Crystal	Symmetry	Theory	Result
Li2NiCo(PO4)2	P21/m	r²SCAN+U	hole mass along the b-axis 2.6 m_e; hole eff. mass (a direction) 4.5 m_e
ordered TlBr0.8Cl0.2	Immm	r²SCAN+rVV10	hole mass along the b-axis 0.41 m_e; hole eff. mass (a direction) 0.44 m_e; c-axis hole mass mh,c 0.48 m_e
scandium iron germanide ScFe2Ge2	Pbcm	r2SCAN	hole eff. mass (a direction) 0.42 m_e; c-axis hole mass mh,c 1.0 m_e; hole mass along the b-axis 3.2 m_e
(NH4)2BeF4	Pnma	r²SCAN+rVV10	hole eff. mass (a direction) 12 m_e; c-axis hole mass mh,c 47 m_e
Li2CN2	I4/mmm	r2SCAN	basal-plane hole effective mass 2.9 m_e; c-axis hole mass mh,c 0.62 m_e
Cs2MnSn3O8	R3m	r²SCAN+U	basal-plane hole effective mass 2.0 m_e
K3AlTe3	P21/c	r²SCAN+rVV10	effective hole mass along a direction tilted 10° from the c axis 1.2 m_e; hole mass along the b-axis 1.7 m_e; mh* (10° from a*) 6.4 m_e
brownmillerite-type Ca2Fe2O5	-	r²SCAN+U	hole eff. mass (a direction) 0.45 m_e; c-axis hole mass mh,c 0.62 m_e